Computed values

compound; symmetry; method; result
Ti-Ag-Cu compound Ti2AgCu; P4mm; DFT-PBEsol; "single-crystal elastic constant C13 118.2 GPa; single-crystal elastic constant C33 181.9 GPa; single-crystal elastic constant C44 92.55 GPa"
Li2NbBiO6 (lithium niobium bismuth oxide); R-3; DFT-PBEsol; "single-crystal elastic constant C13 92.57 GPa; single-crystal elastic constant C33 204.3 GPa; single-crystal elastic constant C44 89.69 GPa; νH 0.248; longitudinal acoustic velocity (polycrystalline average) 6.127 km/s; polycrystalline transverse sound velocity 3.545 km/s"
MgCdZn2S4; P3m1; DFT-PBEsol; "single-crystal elastic constant C13 45.82 GPa; single-crystal elastic constant C33 120.6 GPa; single-crystal elastic constant C44 19.52 GPa"
Sb2SSeTe; R3m; PBE+D3(BJ); "single-crystal elastic constant C13 24.39 GPa; single-crystal elastic constant C33 44.32 GPa; single-crystal elastic constant C44 31.68 GPa; νH 0.239"
InVC2; R3m; DFT-PBEsol; "single-crystal elastic constant C13 90.97 GPa; single-crystal elastic constant C33 248.1 GPa; single-crystal elastic constant C44 33.65 GPa; νH 0.357; longitudinal acoustic velocity (polycrystalline average) 6.034 km/s; polycrystalline transverse sound velocity 2.844 km/s"
Y2CoAgSb2 (yttrium cobalt silver antimonide); R3m; DFT-PBEsol; "single-crystal elastic constant C13 60.48 GPa; single-crystal elastic constant C33 149.3 GPa; single-crystal elastic constant C44 54.30 GPa; νH 0.276"
TaVC (tantalum vanadium carbide); P3m1; DFT-PBEsol; "single-crystal elastic constant C13 130.8 GPa; single-crystal elastic constant C33 473.9 GPa; single-crystal elastic constant C44 97.36 GPa; νH 0.282; longitudinal acoustic velocity (polycrystalline average) 6.145 km/s; polycrystalline transverse sound velocity 3.386 km/s"
ordered MgSn0.5Si0.5N2; I-4; DFT-PBEsol; "single-crystal elastic constant C13 131.2 GPa; single-crystal elastic constant C33 185.5 GPa; single-crystal elastic constant C44 124.3 GPa; νH 0.284; longitudinal acoustic velocity (polycrystalline average) 7.712 km/s; polycrystalline transverse sound velocity 4.234 km/s"
TaNbN2; P-6m2; DFT-PBE; "single-crystal elastic constant C13 168.4 GPa; single-crystal elastic constant C33 626.4 GPa; single-crystal elastic constant C44 200.2 GPa"
GaAl5N6 (gallium aluminum nitride); P31m; DFT-PBEsol; "single-crystal elastic constant C13 103.7 GPa; single-crystal elastic constant C33 368.7 GPa; single-crystal elastic constant C44 106.4 GPa; νH 0.255; Vickers hardness (empirical model) 17.74 GPa"
ordered In0.6Ga0.4P0.8As0.2; R3m; DFT-PBE; "single-crystal elastic constant C13 31.82 GPa; single-crystal elastic constant C33 126.3 GPa; single-crystal elastic constant C44 31.38 GPa; νH 0.260; Vickers hardness (empirical model) 5.315 GPa; longitudinal acoustic velocity (polycrystalline average) 4.873 km/s"
ordered Hf0.25Zr0.75; P-6m2; DFT-PBEsol; "single-crystal elastic constant C13 72.36 GPa; single-crystal elastic constant C33 177.3 GPa; single-crystal elastic constant C44 27.36 GPa; νH 0.341; longitudinal acoustic velocity (polycrystalline average) 4.230 km/s; polycrystalline transverse sound velocity 2.079 km/s"
SnSi5C6; P3m1; DFT-PBEsol; "single-crystal elastic constant C13 61.40 GPa; single-crystal elastic constant C33 497.1 GPa; single-crystal elastic constant C44 128.7 GPa"
ordered Na0.5Li0.5CuSe; P4mm; DFT-PBE; "single-crystal elastic constant C13 21.48 GPa; single-crystal elastic constant C33 26.95 GPa; single-crystal elastic constant C44 15.35 GPa; νH 0.274"
ScAlSb2 (scandium aluminum antimonide); R3m; DFT-PBE; "single-crystal elastic constant C13 31.99 GPa; single-crystal elastic constant C33 83.03 GPa; single-crystal elastic constant C44 3.26 GPa; νH 0.401"
HfZrCN; P4/mmm; DFT-PBE; "single-crystal elastic constant C13 107.2 GPa; single-crystal elastic constant C33 527.9 GPa; single-crystal elastic constant C44 169.0 GPa"